formula	symmetry	case	theory	result
Rh<sub>3</sub>PtAl<sub>4</sub>	Pmmm	under 6 GPa	r2SCAN meta-GGA	longest Al–neighbour distance in the first coordination sphere 3.162 Å; relative volume change -2.644 %
Cs<sub>2</sub>LiTlCl<sub>6</sub>	Fm-3m	+1% biaxial strain parallel to (001)	HSE06 hybrid DFT	calculated E<sub>gap</sub> 2.83 eV
InAl<sub>2</sub>NP<sub>2</sub>	P3m1	-	PET-OMat-S (machine-learned potential)	enthalpy of formation -0.46 eV per atom
WN	Pm-3m	-2% biaxial strain in the (001) plane	r2SCAN meta-GGA	ρλ figure of merit for c-axis transport 11.61 10⁻¹⁶ Ω m²; strain energy 28.38 meV/atom; half-trace of the in-plane stress tensor (compression negative) -20.88 GPa